DFT results

According to r²SCAN+D3(BJ)-ATM, neutral tin on the sulfur site (next to 1 Sn) in SrSnS3 [Pnma, no. 62] (40-atom supercell, elemental reference states) (remark: doubtful: it includes the strain energy of another functional's geometry) has a defect formation energy of 3.88 eV. According to vdW-DF-cx, neutral hafnium on the titanium site in HfTiMo2Si4 [Pm, no. 6] (32-atom supercell, elemental reference states) (remark: doubtful: it includes the strain energy of another functional's geometry) has a defect formation energy of -0.07 eV.